{"compound": "Zn3SeTe2", "space_group": "C2/c", "method": "r²SCAN", "electronic DOS in a window of about ±0.4 eV centered on the Fermi energy [states/eV per atom]": 0.270}
{"compound": "Ti2SnMoS8", "space_group": "Pmm2", "system": "on the lattice of Ti2VMoS8", "method": "LDA", "electronic DOS in a window of about ±0.4 eV centered on the Fermi energy [states/eV per atom]": 0.489}
{"compound": "La₆TiNbBi₁₀", "space_group": "P3̄1m", "system": "+0.5% biaxial strain in the (0001) plane", "method": "r²SCAN", "electronic DOS in a window of about ±0.4 eV centered on the Fermi energy [states/eV per atom]": 0.517}
{"compound": "Ni₅O₈", "space_group": "F4̄3m", "method": "optB88-vdW", "remark": "doubtful: the run may have ended in a false, metastable or unconverged electronic or spin state", "electronic DOS in a window of about ±0.4 eV centered on the Fermi energy [states/eV per atom]": 0.646, "highest spin moment of any atom [μ_B]": 0.000}
{"compound": "Nb₄CrB₆", "space_group": "Cmmm", "method": "MS0", "electronic DOS in a window of about ±0.4 eV centered on the Fermi energy [states/eV per atom]": 0.264, "electron spin polarization in an energy window around EF [%]": 18.28, "highest spin moment of any atom [μ_B]": 2.213}
{"compound": "MnFeCo₁₆", "space_group": "C2/m", "method": "HSE06", "electronic DOS in a window of about ±0.4 eV centered on the Fermi energy [states/eV per atom]": 0.247, "electron spin polarization in an energy window around EF [%]": -18.28, "highest spin moment of any atom [μ_B]": 3.964}
{"compound": "Sc₇Ge₂Te₂", "space_group": "Imm2", "system": "-0.75% uniaxial strain along [001]", "method": "r²SCAN", "electronic DOS in a window of about ±0.4 eV centered on the Fermi energy [states/eV per atom]": 0.891, "elastic strain energy [meV per atom]": 0.488, "uniaxial stress (+ tensile, − compressive) [GPa]": -0.688}
{"compound": "Co₆Al₅Ga₃", "space_group": "Pm", "system": "Pm order with 42% unlike pairs", "method": "r²SCAN", "electronic DOS in a window of about ±0.4 eV centered on the Fermi energy [states/eV per atom]": 0.661, "E_rel (reference: Pm ordering, 75% unlike pairs) [meV per atom]": 3.466}